Ba1 Ni1 Sn3 [I4mm, tetragonal]
functional: PBEsol+SOC
energy below which phonons contribute half of the electrical resistivity at 77 K: 11 meV

N2 O1 Zr6 [Pnnm, orthorhombic]
functional: DFT-r2SCAN
energy below which phonons contribute half of the electrical resistivity at 77 K: 19 meV

Cu3Au-type Mg3In
functional: DFT-r2SCAN
energy below which phonons contribute half of the electrical resistivity at 77 K: 9.5 meV

breithauptite (NiSb)
functional: DFT-r2SCAN
energy below which phonons contribute half of the electrical resistivity at 77 K: 12 meV

Ca3 Pd1 [Pnma, orthorhombic]
functional: DFT-r2SCAN
energy below which phonons contribute half of the electrical resistivity at 77 K: 6.6 meV

N2 Nb3 [R-3c, rhombohedral]
functional: DFT-r2SCAN
energy below which phonons contribute half of the electrical resistivity at 77 K: 21 meV

Pr3 Sb5 Ti1 [P63/mcm, hexagonal]
functional: DFT-r2SCAN
energy below which phonons contribute half of the electrical resistivity at 77 K: 10 meV

CaLaCu4 [Immm]
functional: DFT-r2SCAN
energy below which phonons contribute half of the electrical resistivity at 77 K: 9.4 meV

Mo5 Si3 [P63/mcm, hexagonal]
functional: DFT-r2SCAN
energy below which phonons contribute half of the electrical resistivity at 77 K: 16 meV

Ir1 Te2 [C2/m, monoclinic]
functional: DFT-r2SCAN
energy below which phonons contribute half of the electrical resistivity at 77 K: 12 meV

BaPtSi3 [I4mm]
functional: DFT-r2SCAN
energy below which phonons contribute half of the electrical resistivity at 77 K: 14 meV

La2Pd6Zn [P-3m1]
functional: DFT-r2SCAN
energy below which phonons contribute half of the electrical resistivity at 77 K: 10 meV

Sc3GeS2 [Immm]
functional: DFT-r2SCAN
energy below which phonons contribute half of the electrical resistivity at 77 K: 21 meV

Al5 Mg1 Y6 [Cmmm, orthorhombic]
functional: DFT-r2SCAN
energy below which phonons contribute half of the electrical resistivity at 77 K: 12 meV

alpha-PdBi2 [C2/m]
functional: DFT-r2SCAN
energy below which phonons contribute half of the electrical resistivity at 77 K: 7.1 meV

C2 Ta3 [R-3m, rhombohedral]
functional: PBEsol+SOC
energy below which phonons contribute half of the electrical resistivity at 77 K: 18 meV